Calculated properties

ferroelectric orthorhombic (Pca2_1) Hf0.5Zr0.5O2(001) sandwiched between CoAl(110) electrodes under short-circuit conditions (8 cation planes thick, ordered alloy, CsCl-type CoAl strained to fit the film, abrupt single-domain model, polarization counted from cubic fluorite, polarized from bottom to top, with one O moved from the film's outermost layer into the electrode at the bottom interface, one per 79 Å², neutral cell) was studied in spin-polarized r2SCAN+rVV10 on geometries relaxed without spin (remark: not checked against measurements; the electrode is strained by up to 6.9%; an unfinished lab check has two electrodes in the wrong order), where its energy to transfer that O atom into the electrode equals 3.19 eV. Interstitial Ti in Si2ON2 in Cmc21 was studied in DFT (r2SCAN), where its Bader charge on Ti for defect charge state q = +3 equals 1.96 e, its Bader charge on Ti for defect charge state q = +2 equals 1.54 e, its Bader charge on Ti for defect charge state q = +1 equals 1.04 e, its Bader charge on Ti for defect charge state q = -1 equals 1.06 e and its Bader charge on Ti for defect charge state q = -3 equals 1.58 e. Within rev-vdW-DF2, CH3CH2CH2CH3 adspecies on the Al termination of CuAl2(001) (theta phase) is found to have a d_max(C-C) within the adsorbate of 1.53 angstrom. Within hybrid DFT (HSE06), oxygen interstitial in a-In2O3 (at a site where it rests at charge 0 as a peroxide ion, with O bonded to In at 2.21 Å, In at 2.45 Å, In at 2.57 Å, and O bonded to In at 2.18 Å, In at 2.23 Å, Fermi level at the conduction band minimum, against ½O2) (remark: a learned potential made the glass; not checked against measurements, and a related check on crystals missed; one site in one model) is found to have a formation energy in charge state 0 of 0.26 eV and a formation energy in charge state -2 of -0.57 eV. The etch step *NbCl2 + *Cl → NbCl3(g) (the Nb is an adatom, and takes Cl from the terrace) on Nb(110) with 3.3 Cl/nm² on the terrace (periodic surface cell, 1.23 nm² in area) was studied in r2SCAN+rVV10, where its r(Nb-Cl) at the TS, bond formed equals 3.20 angstrom, its Nb-Cl distance at the transition state, a bond that the reaction breaks, shorter of two equals 2.54 angstrom, its Nb-Cl distance at the transition state, a bond that the reaction breaks, longer of two equals 3.60 angstrom and its lower bound on the imaginary frequency of the first-order saddle point equals 92 cm-1. layered h-GaN (constrained flat) with 6.25 cat.% Zn and charge-compensating nitrogen vacancies (2.08% of N sites) (σ = 0, single SQS configuration, Ga45Zn3N47) was studied in DFT-PBEsol (remark: the same calculation in HSE06 missed its lab check), where its calculated band gap (counting any defect levels) equals 0.58 eV. The reaction N-H* + BCl3 → N-BCl2* + HCl (first ligand exchange) on AlN(10-10) with every surface Al capped by one NH2 and every surface N by one H (simulation box cross-sectional area: 0.93 nm2) was studied in r2SCAN+rVV10, where its net change over the step in the simulation cell's out-of-plane dipole (positive outwards, initial surface to final surface, any gas-phase product removed) equals -0.40 e Å. Within DFT (r2SCAN), a Zn atom (bonded to 4 O; 3.60 Å from the defect) at an O vacancy holding one H (charge +1; as H on metal; the missing O was bonded to 2 Ga and 1 Zn; nearest metals Ga at 2.0 Å, Ga at 2.0 Å, Zn at 2.9 Å, Ga at 3.2 Å and Ga at 3.3 Å) in a-InGaZnO (In:Ga:Zn = 1:3:2) (remark: not checked against measurements; a learned potential made the glass; without the cell's charged background, about 0.2 eV higher per unit of positive charge; with the core hole its sign may differ) is found to have a Zn 1s binding energy shift without final-state effects, relative to the Zn average in the defect-free film of -0.24 eV and an initial-state ΔBE(Zn 1s) vs. the same atom without the defect of 0.20 eV. the gas-phase reaction AsH2(nPr) → AsH3 + propene was studied in ωB97M-V//PBE0-D3(BJ) (remark: not checked against measurements), where its ΔH‡ (298 K), one step equals 273.0 kJ mol⁻¹, its ΔG‡ (298 K, 1 bar), one step equals 272 kJ mol⁻¹, its ΔG‡ (500 K, 1 bar), one step equals 271 kJ mol⁻¹ and its ΔG‡ (700 K, 1 bar), one step equals 269 kJ mol⁻¹. lone tungsten adatom on suspended monolayer 1H-MoS2 with one Mo and three of its coordinating S atoms missing, cut from the upper surface (landing site when arriving from above, periodic 77-atom sheet) was studied in HSE06+rVV10 on r2SCAN+rVV10 geometries, where its HOMO level, with the atom-side vacuum level as zero equals -6.10 eV and its E_LUMO − E_vac (atom side) equals -5.24 eV. monoclinic (P21/c) Hf0.5Zr0.5O2 with S on 3.12% of the anion sites (σ = 0, single SQS configuration, Hf16Zr16O62S2) was studied in DFT (r2SCAN) (remark: not checked against measurements), where its calculated band gap (counting any defect levels) equals 2.99 eV. polar orthorhombic (Pca21) Hf0.5Zr0.5O2 with Dy on 18.8% of the cation sites and compensating vacancies on 4.69% of the O sites (stress-free, one quasi-random Hf13Zr13Dy6O61 cell, single domain, axis 1 the long one and 3 along the polarization as counted from fluorite) was studied in DFT (LDA) (remark: not checked against measurements; the polar phase is strongly distorted; a more distorted form of the stress-free polar phase is lower), where its elastic modulus C44 equals 59 GPa, its elastic modulus C55 equals 60 GPa and its elastic modulus C66 equals 80 GPa.